Simulation summary

DD-r2SCAN predicts that a Hᵢ-Nᵢ pair in GaN (global-minimum configuration found for each charge state) (remark: the pair may not be bound; not checked against measurements) has a (2+/+) defect level above the top of the valence band of 0.11 eV, a pressure coefficient of the energy separation from the VBM up to the (+2/+1) level of -10 meV/GPa and a pressure derivative of the (+2/+1) level depth below the conduction-band minimum of 48 meV/GPa.
GGA-PBEsol predicts that wurtzite ZnO doped with 25% Be on the cation sites ((0001) film, -2% biaxial strain, one Zn₃₆Be₁₂O₄₈ SQS) (remark: not checked against measurements) has a cell parameter a of 3.030 Å and a c of 5.080 Å.
r2SCAN+rVV10 predicts that polar orthorhombic (Pca21) Hf₀.₅Zr₀.₅O₂ with Gd on 6.25% of the cation sites and compensating vacancies on 1.56% of the O sites ((111) thin film under -2% epitaxial strain, equal biaxial, one Hf₁₅Zr₁₅Gd₂O₆₃ SQS supercell, single-domain, Cartesian 1 along the longest lattice vector of the polar cell, 3 along +P with fluorite as the zero of polarization) (remark: not checked against measurements) has a stiffness tensor element c11 of 411 GPa, a stiffness tensor element c22 of 394 GPa, a stiffness tensor element c33 of 381 GPa, a stiffness tensor element c23 of 134 GPa, a stiffness tensor element c13 of 139 GPa and a stiffness tensor element c12 of 175 GPa.
HSE06 (partly with r2SCAN force constants) + T-matrix gives a vanadium atom occupying a zinc lattice site in GaInO₄Zn (R3m) (ordered host, defect in charge state +3) (remark: not checked against measurements; the defect's scattering is probably a little low; a weak resonance can come from the cell's size; the real, disordered material conducts heat much less well) a phonon-scattering resonance frequency f_res of 2.2 THz.
ωB97X-D3(BJ) predicts that the oxidative addition (OA) saddle point of the gas-phase reaction Ni(PF₃)₃ + HCl → NiHCl(PF₃)₃ (singlet reaction channel) has a modulus of the imaginary frequency ω‡ of 658 cm-1 and a sum of Hirshfeld charges on the atoms of the first reactant of 0.16 e.
ωB97X-D3(BJ) predicts that an intermediate in the gas-phase ligand-exchange reaction Al(CH₃)₃ + AlH₃ → AlH(CH₃)₂ + AlH₂(CH₃) (singlet, with both the reactant and the product bonds) has an entropy relative to the separated reactants at 298 K and 1 bar of -151.8 J/(mol K), an Al–Al distance (additional bond between the reactants) of 2.57 Å, a bond order from Mayer analysis of the extra Al···Al contact between the two reacting species of 0.28 and a sum of Hirshfeld charges on the atoms of the first reactant of 0.07 e.
HISS gives V_O near the a-Al₂O₃/a-In₃GaZn₂O₈ interface (5.2 Å into the amorphous Al2O3 from interface 1, total charge +1, reaction: H in the O vacancy → the vacancy + H on a nearby anion) (remark: one path at one site in one model; may include a change elsewhere in the stack; not checked against measurements) a forward reaction barrier of 3.81 eV, a reverse activation energy of 1.48 eV and a reaction energy, ΔE of 2.32 eV.
ωB97M-V//ωB97X-D3(BJ) predicts that the gas-phase dissociative electron attachment e⁻ + MePO3H2 → PO(OH)2⁻ + CH3 (parent molecule: methylphosphonic acid) (remark: not checked against measurements) has an Eth (thermochemical, 0 K) of 1.55 eV.
PBEsol ΔSCF on r2SCAN+rVV10 geometries predicts that a C atom (bonded to 3 H and Si; one of 3 alike) of intact adsorbed trimethyl(pyrrolidino)silane on dehydrated amorphous SiO₂ with strained, exposed Si sites and 1.4 free OH/nm² (adsorbate coverage of 0.69 per nm²) (remark: not checked against measurements; one small patch, and a learned potential made the glass; the surface is metastable, as it has a lower form) has a core-level C 1s binding-energy shift (relative to C bonded to 3 H and Si in gaseous SiMe3(NC4H8)) of 0.82 eV.
HSE06 on r2SCAN+rVV10 geometries predicts that a 5-layer stack of WS2 in AbA CaC AcA CaC AcA stacking (site order: bottom to top, uppercase = anion) (remark: not checked against measurements) has a computed electronic band gap of 1.69 eV.
HSE06 on r2SCAN geometries gives an H on metal at an O vacancy holding one H (charge -1; with two electrons trapped on metals) in a-In–Ga–Zn–O with cation ratio In:Ga:Zn = 1:1:4 (remark: such values missed their lab check, which had only other elements; a learned potential made the glass; most sites may ionize in a larger cell; some sites include a lasting rearrangement of the glass; most sites are probably less stable than at charge +1) a ²H nuclear quadrupole coupling constant C_Q (mean absolute value, 12 sites) of 0.064 MHz, an unsigned quadrupolar coupling C_Q of the ²H nucleus, lowest value among 12 sites of 0.050 MHz, a largest ²H NMR quadrupolar coupling magnitude C_Q in a set of 12 sites of 0.086 MHz, a variability (1 SD) in the magnitude of the ²H QCC (C_Q) across 12 sites of 0.012 MHz, a size of the quadrupole coupling C_Q of ²H (mean over the 3 sites where it's bonded to 1 Ga and 1 Zn) of 0.066 MHz and a size of the quadrupole coupling C_Q of ²H (mean over the 5 sites where it's bonded to 2 Zn) of 0.064 MHz.
r2SCAN+rVV10 predicts that one NO molecule in organosilica glass (SiCOH) with Si:CH3 = 3:1 (model composition Si₃₀C₁₀O₅₅H₃₀) (saddle point at a single cell's diffusion bottleneck, whose center is 2.06 Å from the closest atom of the guest-free glass, closest contact d(N–H) = 2.42 Å) (remark: the glass is a bond-switching model; the search can miss sites where the gas takes an electron or reacts; the gas only turns or shifts at the saddle; the top is approximate, as no saddle converged) has a net molecular charge (Bader) of -0.03 e, a fraction of the free-molecule spin retained on the molecule of 0.97, a molecular bond length of 1.166 Å, a largest shift in position of a host atom of 0.86 Å and a deformation energy of the glass of 0.17 eV.
r2SCAN+rVV10 gives an adatom of Mo on the S face on free-standing monolayer MoSSe (Janus 2H) a thermodynamically stable charge state with the Fermi level at mid-gap of 1 e.
r²SCAN predicts that Ge at the coincidence interface of Cu(111) with Ru(0001) (one solute atom per 0.72 nm², matched at 13:12 surface cells, rotated by 16.1°, Ru strained by -2.7% and -2.7%) (remark: not checked against measurements; an idealized interface, with no sites tried inside the Ru; the conductor would break within itself first) has a ΔE_seg (free surface) for a solute moving from a bulk Cu substitutional site onto the Cu fracture surface, negative if bound of -0.83 eV.
r2SCAN ΔSCF gives a F_O-V_Hf pair in baddeleyite-type HfO₂ (charge -3, on the O site with 3 Hf at 2.04 to 2.14 Å, atom: F with 2 Hf at 2.06 to 2.16 Å and 2 O at 2.49 to 2.67 Å, part of the defect) (remark: such values missed their lab check, which had only other elements) a F 1s binding energy minus that of fluorine substituting for oxygen in charge state +1 of -1.99 eV, an initial-state contribution to the F 1s core-level shift relative to substitutional F on the O site in charge state +1 of -1.95 eV and a core-hole screening contribution to the F 1s binding-energy shift with respect to substitutional F_O with charge +1 of -0.04 eV.
harmonic transition-state theory on rev-vdW-DF2 gives ligand loss on Ru(0001) (Ru(acac)3* → Ru(acac)2* + acac*) (acac: acetylacetonate) (remark: this method missed its lab check on barriers; DFT didn't follow the whole path) a log10(k_rev/s⁻¹) at 300 °C, per site at unit coverages of -5.1 and a log10 γ at 300 °C, γ = reaction probability per gas-surface collision of 0.0.